{"formula": "Ni1 P3 Si2", "sg": "Imm2", "case": "-1.5% uniaxial strain parallel to [001]", "xc": "DFT (r2SCAN)", "D(E) averaged from about 0.2 eV below to about 0.2 eV above EF [states/eV per atom]": 0.237, "strain energy Es [meV atom⁻¹]": 1.644, "uniaxial stress (tension positive) [GPa]": -1.901}
{"formula": "RbSiTe2", "sg": "I4/mcm", "xc": "DFT (r2SCAN)", "D(E) averaged from about 0.2 eV below to about 0.2 eV above EF [states/eV per atom]": 0.292}
{"formula": "TiBi", "sg": "P213", "xc": "DFT (r2SCAN)", "D(E) averaged from about 0.2 eV below to about 0.2 eV above EF [states/eV per atom]": 0.589, "G_VRH [GPa]": 39.96, "Young's modulus (Voigt–Reuss–Hill average) [GPa]": 105.1, "elastic stiffness constant C11 [GPa]": 168.6, "elastic stiffness constant C12 [GPa]": 57.77, "elastic stiffness constant C44 [GPa]": 32.03}
{"formula": "Ag2 Nb1", "sg": "Immm", "xc": "WC", "D(E) averaged from about 0.2 eV below to about 0.2 eV above EF [states/eV per atom]": 0.558}
{"formula": "Ga3 Pt1 Y4", "sg": "Imm2", "case": "under an applied pressure of 2 GPa", "xc": "DFT-PBEsol", "D(E) averaged from about 0.2 eV below to about 0.2 eV above EF [states/eV per atom]": 0.751}
{"formula": "MoPd5Si4", "sg": "P4/mmm", "xc": "DFT (r2SCAN)", "D(E) averaged from about 0.2 eV below to about 0.2 eV above EF [states/eV per atom]": 0.433, "G_VRH [GPa]": 36.89, "Young's modulus (Voigt–Reuss–Hill average) [GPa]": 103.8, "elastic stiffness constant C11 [GPa]": 229.7, "elastic stiffness constant C12 [GPa]": 157.1, "elastic stiffness constant C13 [GPa]": 171.1}
{"formula": "La2 Ni1 Zn3", "sg": "Pmm2", "xc": "optB88-vdW", "D(E) averaged from about 0.2 eV below to about 0.2 eV above EF [states/eV per atom]": 0.821}
{"formula": "Ga2 Te3", "sg": "Fmm2", "xc": "DFT (LDA)", "D(E) averaged from about 0.2 eV below to about 0.2 eV above EF [states/eV per atom]": 0.475}